Zr3Si3N8 (Pm)
functional: r²SCAN
remark: doubtful
electron effective mass m*: 1.07 m₀

Ta₃Ni₃Ge₂Si (P6̄, #174)
functional: GGA-PBEsol
formation energy from the elements: -0.5 eV per atom

CsW₂O₆ (Fd3̄m, #227), +2% biaxial strain in the (001) plane
functional: SevenNet-0 (machine-learned potential)
strain energy per atom: 7.403 meV/atom
average in-plane stress (σxx + σyy)/2 (tensile > 0): 3.607 GPa

TiSiO4 (I41md), -1.5% biaxial strain in the (100) plane
functional: GLLB-SC
remark: doubtful
electron effective mass m*: 2.79 m₀

GaB2N2P (P3m1)
functional: GGA-PBEsol
formation energy from the elements: -0.4 eV per atom

In₂Bi (P6/mmm, #191)
functional: GGA-PBE
mean atomic volume: 30 Å3/atom

InAl2As2Bi (P3m1)
functional: r²SCAN
N(E) within ~0.2 eV of EF: 0.105 states/eV per atom
polycrystalline shear modulus in the Voigt-Reuss-Hill approximation: 25.38 GPa
isotropic Young's modulus in the Voigt–Reuss–Hill (VRH) scheme: 65.98 GPa
elastic constant C11: 89.89 GPa
elastic constant C12: 37.13 GPa
elastic constant C13: 32.70 GPa

Sr₂ZrPbO₆ (Fm3̄m, #225)
functional: GGA-PBEsol
Poisson's ratio (Voigt–Reuss–Hill average): 0.290
longitudinal sound velocity vl (polycrystalline): 6.084 km s⁻¹
vt (polycrystal): 3.308 km s⁻¹
Debye temperature (elastic): 449.9 K

Hf₂S₃Se, free-standing 2D crystal, +3% uniaxial strain in its plane, at right angles to a shortest lattice vector
functional: RPBE
strain energy per atom: 7.500 meV/atom
2D uniaxial stress σ (positive in tension): 2.043 N/m

Mo3ReS7Se (P3m1), +1% biaxial strain in the (0001) plane
functional: PBE+D3(BJ)
highest spin moment of any atom: 0.423 μ_B
strain energy per atom: 1.737 meV/atom
average in-plane stress (σxx + σyy)/2 (tensile > 0): 1.968 GPa

GaAlSbAs (R3m, #160)
functional: LDA
calculated direct band gap: 0.486 eV

Ge₃Si₅ (Amm2, #38), -1.6% uniaxial strain along [010]
functional: LDA
mean atomic volume: 20 Å3/atom

Cu₄SnSiO₈ (C2/m, #12)
functional: GGA-PBEsol
mean atomic volume: 10 Å3/atom

GeSiO₄ (Cmmm, #65), +1.5% shear strain between [001] and [010]
functional: LDA
strain energy per atom: 0.991 meV/atom
shearing stress: 2.527 GPa

alpha-Ag₃VO₄, -1.5% biaxial strain in the (001) plane
functional: r²SCAN
calculated direct band gap: 1.496 eV

Zn₂SnO₄ (Pbam, #55), +1% biaxial strain in the (001) plane
functional: GGA-PBEsol
strain energy per atom: 1.806 meV/atom
average in-plane stress (σxx + σyy)/2 (tensile > 0): 2.414 GPa

diamond-cubic Ge (Fd3̄m, #227), at 2.5 GPa
functional: GGA-PBE
relative enthalpy ΔH vs. the R3̄ polymorph: -104.2 meV/atom

RhCo₆Ni₅ (P3m1, #156), -0.8% uniaxial strain along [0001]
functional: GGA-PBE
mean atomic volume: 11 Å3/atom

wurtzite ZnO (P63mc)
functional: GGA-PBE
electron effective mass m*: 0.15 m₀
experimental value: electron mass 0.27 m_e (hexagonal, 300 K)

Pb₂ZrTiO₆ (Pmm2, #25), +4.5% biaxial strain in the (001) plane, other dimensions held
functional: GGA-PBEsol
remark: doubtful: the cells may differ in a second way, such as a distortion that only some of them made, so their differences needn't come from the stated change
electron effective mass m*: 0.38 m₀

AuIn₂Sn₂ (C2/c, #15), +3.6% uniaxial strain along [001]
functional: GGA-PBE
mean atomic volume: 26 Å3/atom

Co2FeMg (Fm-3m)
functional: GGA-PBE
net magnetization: 1.2 μB per atom

In₄Te₅O (Cm, #8)
functional: HSE06@PBE
calculated direct band gap: 1.334 eV

LaIrGe (I4₁md, #109), +1.6% uniaxial strain along [001]
functional: r²SCAN
unit-cell edge length a: 4.349 angstrom
c lattice constant: 14.43 angstrom
ρ: 9.824 g/cm3
mean nearest-neighbour distance: 2.687 angstrom
shortest Ir–neighbor distance in the first coordination shell: 2.455 angstrom
longest Ir bond length in the first coordination shell: 2.468 angstrom